| compound | case | theory | remark | segregation energy at the most stable site, relative to the most stable site in bulk Ru (negative = bound) [eV] |
|---|---|---|---|---|
| Co-decorated (10-12)[1-210] symmetric tilt grain boundary in hcp Ru | segregant areal density 1.46 nm^-2 | PBEsol | the same calculation in r2SCAN missed its lab check | -0.55 |